## Pt4Ge3Te5 (space group P1), no spin
r²SCAN+rVV10 results
atomic volume: 21.6 Å^3/atom

## monoclinic Ca$_3$HfZrO$_7$ (space group P2$_1$)
DFT (r2SCAN) results
atomic volume: 13.4 Å^3/atom

## orthorhombic CuAlTe$_2$ (copper aluminum ditelluride) (space group Pmc2$_1$)
r²SCAN+rVV10 results
atomic volume: 27.0 Å^3/atom

## orthorhombic LiCuAl (space group Imma)
DFT (r2SCAN) results
atomic volume: 14.8 Å^3/atom

## triclinic U$_2$V$_2$O$_9$(SeO$_4$)$_2$ (space group P-1)
r²SCAN+rVV10 results
atomic volume: 15.4 Å^3/atom

## MoNi6Si (space group Fm-3m)
DFT (r2SCAN) results
atomic volume: 11.1 Å^3/atom

## orthorhombic CeZnMoO$_6$ (space group P2$_1$2$_1$2)
hybrid DFT (HSE06) results
atomic volume: 12.9 Å^3/atom

## K2Ag3Au7 (space group Imm2)
DFT (r2SCAN) results
atomic volume: 21.4 Å^3/atom

## monoclinic Bi$_{14}$Mg$_3$Ni$_5$As$_2$O$_{48}$ (space group P2)
r²SCAN+U results
atomic volume: 12.2 Å^3/atom

## orthorhombic Ba$_2$SrO$_3$ (space group Immm)
DFT (r2SCAN) results
atomic volume: 19.9 Å^3/atom

## BaPdCl6 (space group R-3)
DFT (r2SCAN) results
atomic volume: 25.1 Å^3/atom

## tetragonal TiNbAl$_2$ (space group I4/mmm)
DFT (r2SCAN) results
atomic volume: 16.3 Å^3/atom

## monoclinic Ag$_5$In$_5$Sn$_2$(SO$_4$)$_{12}$ (space group P2/m)
hybrid DFT (HSE06) results
atomic volume: 14.5 Å^3/atom

## tetragonal Th$_3$Bi (space group P4/nmm)
DFT (r2SCAN) results
atomic volume: 33.3 Å^3/atom

## trigonal Sc$_9$Sn$_2$N$_8$ (space group P-3m1)
r²SCAN+rVV10 results
atomic volume: 13.2 Å^3/atom

## triclinic Zr$_{24}$IrO$_{47}$ (space group P1)
DFT (r2SCAN) results
atomic volume: 11.9 Å^3/atom